Computed values

According to r2SCAN + Landauer transport, Mn at the Σ3 (112)[1-10] symmetric tilt grain boundary in fcc Rh (substituting for Rh, 1.41 solute atoms per nm²) (remark: this method missed its lab check on pure metals' clean boundaries; the solute hardly binds there; the solute's site lies off the boundary plane; what a magnetic solute adds depends strongly on the functional; may not be converged) has an AR_↑ of 0.812 fΩ m² and a spin-down specific resistance of 0.879 fΩ m².

According to r2SCAN+rVV10, the reaction O-SiF3* + H2O → O-SiF2(OH)* + HF (co-reactant's ligand exchange; following O-H* + SiF4 → O-SiF3* + HF; the grafted Si is bonded to one O of the surface) on hydroxylated α-cristobalite SiO2(101) (single silanols, 4.9 OH/nm²) (1.63 nm² cell) has an energy of the slab's highest occupied state with respect to vacuum prior to reaction of -8.27 eV, a pre-reaction slab LUMO (vs. vacuum) of -1.59 eV and a Δμ⊥ per cell (TS minus unreacted surface, positive toward vacuum) of -0.41 e Å.

At the optB86b-vdW on r2SCAN geometries level, vacancy-mediated migration of lithium in AlV2C (P63/mmc, hexagonal) (on Al's site, paired with a vacancy of Al) (remark: not checked against measurements) shows a vacancy–solute binding energy, positive for attraction of -0.11 eV.

At the HSE06 hybrid DFT level, the nitrogen-magnesium pair (N_B–Mg_B) in h-BN (at the measured lattice, charge +2, spin 1/2, about C1 symmetry, nucleus: N with 3 B at 1.43 to 1.45 Å, 2.4 Å from the atom with the most spin) shows an isotropic part of the nitrogen-14 hyperfine tensor of 7.23 MHz, a dipolar hyperfine coupling T of ¹⁴N (A∥ = A_iso + 2T) of 2.66 MHz, a ¹⁴N nuclear quadrupole coupling constant of 0.26 MHz, a quadrupolar asymmetry parameter ηQ of 0.79, a net spin within the atom's Voronoi cell of 0.043 electrons and a net s-electron spin within the atom's projector augmented-wave sphere of 0.003 electrons.

According to r2SCAN meta-GGA, nitrogen interstitial at the C-core 90-degree Shockley partial in SiC (F-43m, cubic) (Burgers vector 1/6⟨112⟩, line along ⟨110⟩, glide plane (111), core structure: glide set, with the double-period reconstruction, one defect per 12.3 Å of line) has a N nearest-neighbour distance at the dislocation core (q = 0) of 1.44 angstrom, a Loewdin partial charge of the nitrogen atom at the dislocation core, for overall defect charge 0 of -0.72 e, a Hirshfeld μ(N), core site, charge state 0 of 0.07 μ_B, a distance of the lowest-energy site from the dislocation core centre, charge state 0 of 0.3 angstrom and an excess Voronoi volume, in the undecorated dislocation core, of the lowest-energy site for defect charge 0 of -0.6 %.

At the rev-vdW-DF2 level, a single Ti-for-Co substitution 3.8 Å under the mixed Co–Si termination of CoSi2(110) (Ti relaxes off the site) (remark: metastable, as the impurity lies lower away from the site) shows a h_Ti above the clean-surface top atomic plane of -3.62 angstrom, a shift of Ti from its lattice site of 0.90 angstrom, a nearest-neighbor Ti–Si distance of 2.39 angstrom, a Bader effective charge of Ti of 1.00 e and a maximum host-atom displacement Δr_max of 0.66 angstrom.

According to optB88-vdW//rev-vdW-DF2, bond scission in Si3H8* to give SiH3SiH2* and SiH3* on Si-terminated TaSi2(10-12) with a pre-existing Br adlayer of 7.9 atoms per nm² (1.53 nm² cell) (remark: not checked against measurements; the surface itself rearranges; an adsorbed state may be short-lived; it may split as it lands; the layer has a lower arrangement that the search missed; may include a further rebuilding of the surface) has a ΔE of reaction with adsorbates at infinite separation of 1.53 eV.

According to HSE06 hybrid DFT, the nitrogen-germanium pair (N_O–Ge_La) in hexagonal La2O3 (charge +3, spin 1/2, on the O site with 4 La at a mean 2.39 Å, about C1 symmetry, nucleus: La with 7 O at 2.30 to 2.82 Å, 3.64 Å from the atom with the most spin) (remark: the isotropic part lacks core polarization) has an isotropic hyperfine constant a_iso of ¹³⁹La of 7.22 MHz and a lanthanum-139 axial hyperfine parameter b (with A∥ = a + 2b) of 3.74 MHz.

At the PBEsol on HSE06 geometries level, F on O's site next to Hf on Al's site in alpha-Al2O3 (R-3c) (charge +1, spin 1/2, about C1 symmetry, nucleus: O with 4 Al at 1.88 to 2.04 Å, 3.03 Å from the atom with the most spin) shows an isotropic ¹⁷O hyperfine constant A_iso of -39.1 MHz, an A_dip(¹⁷O) (A∥ = A_iso + 2A_dip) of -2.92 MHz, a ¹⁷O quadrupolar coupling constant CQ of 2.26 MHz and a net spin within the atom's Voronoi cell of 0.029 electrons.

According to PBEsol on HSE06 geometries, the hydrogen-titanium pair (H_i–Ti_Hf) in ferroelectric orthorhombic HfO2 (charge +2, spin 1/2, about C1 symmetry, nucleus: O with 3 Hf at 2.06 to 2.17 Å, 2.77 Å from the atom with the most spin) (remark: the electron may be partly the host's own) has an isotropic ¹⁷O hyperfine constant A_iso of -3.25 MHz, an A_dip(¹⁷O) (A∥ = A_iso + 2A_dip) of -7.02 MHz, a ¹⁷O quadrupolar coupling constant CQ of 0.80 MHz and a net spin within the atom's Voronoi cell of 0.044 electrons.

According to r2SCAN+rVV10, the etch step (*Ge)2GeF2 + Cl(g) → (*Ge)GeClF2 + *Ge• (Cl• breaking the Ge-Ge back bond; once the site has reacted with 1 F2) on Ge(100)(2×1)-F, one F atop each dimer atom (1.28 nm² cell) (remark: its electronic state is in doubt; without the halogen atom's spin-orbit coupling) has a ΔZPE of reaction (separated reactants → product) of 0.02 eV.

According to r2SCAN+rVV10, the zinc blende polymorph of GaN with an anion-site P fraction of 4.17% (stress-free, Ga48P2N46 cell) (remark: the same calculation in HSE06 missed its lab check) has a calculated VBM–CBM gap (counting any defect levels) of 1.89 eV.